We ran DFT-HSE06 on Ti₂Na₂RbCsO₆ (Amm2, no. 38) and found that its D_calc is 4.079 g/cm3, its mean nearest-neighbour distance is 2.106 Å, its a is 5.572 Å, its cell length b is 5.961 Å, its c-axis lattice parameter is 11.18 Å and its average nearest-neighbor distance around Cs (CN = 22) is 3.413 Å. We ran DFT-PBEsol on HgCdS₂ (I4̄2d, no. 122) (+1.5% equibiaxial strain in (100)) (remark: without LO-TO splitting) and found that its highest Γ-point phonon frequency is 282 cm⁻¹. When YFe2GeSi (I4mm) is calculated with DFT-r2SCAN (remark: doubtful: it relaxed to a cell whose proportions differ from the given one's by over 8%; without LO-TO splitting), the highest Γ-point phonon frequency is 376 cm⁻¹. When YCuS2 (P2/m) is calculated with DFT-PBEsol, the formation energy per atom is -1.45 eV per atom. We ran DFT-r2SCAN on PtCu4 (I4/m) (remark: without LO-TO splitting) and found that its highest Γ-point phonon frequency is 222 cm⁻¹. We ran PET-MAD-S 1.6 (machine-learned potential) on AlY₂N₃ (P3̄m1, no. 164) and found that its Hill shear modulus is 86.64 GPa, its VRH-averaged elastic modulus E is 223.5 GPa, its single-crystal elastic constant C11 is 297.8 GPa, its single-crystal elastic constant C12 is 136.9 GPa, its single-crystal elastic constant C13 is 89.76 GPa and its single-crystal elastic constant C33 is 365.4 GPa. We ran rVV10 on In₃AsS₂Se₄ (Cm, no. 8) and found that its mean atomic volume is 25.2 A^3/atom. When RuMn₄Ta (F4̄3m, no. 216) is calculated with PBEsol+DMFT, the largest persistent d-electron local moment in the paramagnet is 0.457 μ_B, the highest instantaneous on-site magnetic moment of the d electrons is 2.065 μ_B and the quasiparticle mass enhancement 1/Z is 1.443. We ran DFT (LDA) on V₂TiS₄Se₂ (P3̄m1, no. 164) (remark: doubtful: it includes the strain energy of another functional's geometry) and found that its formation energy per atom is -1.03 eV per atom. When Cd5S3Se2 (I-4m2) is calculated with DFT-PBEsol (remark: doubtful), the static k value is 10.6. We ran HSE12s on SnAu₂Sb (R3̄m, no. 166) (+1.5% equibiaxial strain in (112̄0)) and found that its calculated band gap E_g is 0.00 eV. We ran DFT-r2SCAN on Al2SiTe (I-42d) and found that its m_h* (harmonic average over directions) is 0.271 m_0. When GaZn₂EuSi (I4mm, no. 107) is calculated with DFT-r2SCAN, the mean atomic volume is 18.6 A^3/atom. We ran WC on Al₂GeSi (Cm, no. 8) and found that its formation energy per atom is 0.12 eV per atom. We ran TM on SrGeN₂ (I4̄2d, no. 122) and found that its formation energy per atom is -0.68 eV per atom. We ran DFT-r2SCAN on Zn₂CdMg₂Se₅ (R3m, no. 160) (+1.5% equibiaxial strain in (0001)) (remark: without LO-TO splitting) and found that its highest Γ-point phonon frequency is 317 cm⁻¹.